First-principles data

r²SCAN run on diffusion of the pair of substitutional C and a vacancy on Si sites along the Σ11 (113)[1-10] symmetric tilt grain boundary in fluorite CoSi2 (remark: not checked against measurements) finished: segregation energy from the same defect in bulk CoSi2 (negative if bound) = -2.16 eV
r²SCAN run on diffusion of the interstitial H along the coincidence interface of Si-terminated CoSi2(111) with β-Si3N4(0001), matched at 4:1 surface cells, rotated by 0°, Si3N4 strained by -1.2% and -1.2% (remark: this method missed its lab check; an idealized interface; depends on the coverage, as the cell is narrow) finished: segregation energy from the same defect in bulk CoSi2 (negative if bound) = -1.55 eV